Simulation summary

formula, symmetry, system, method, remark, result
TiNbCN, "P4/mmm, tetragonal", "(110) surface plane, thickness t = 6.6 Å", WC, doubtful: it includes the strain energy of another functional's geometry, surface energy 1.68 J m⁻²
In4GaP5, R3m, "(11-20) surface, 8.2 Å film", r2SCAN+D3(BJ)-ATM, -, E_vac − E_CBM 3.85 eV